Calculated properties

[the RPA on formation and cohesion (on r²SCAN's orbitals)] olivine-type Ca2SiS4: cohesive energy in the random-phase approximation = 4.42 eV/atom, RPA formation energy = -1.78 eV/atom
[r2SCAN meta-GGA] (021)-oriented epsilon-Cu3Sn surface in Pmmn: surface energy γ = 0.94 J m-2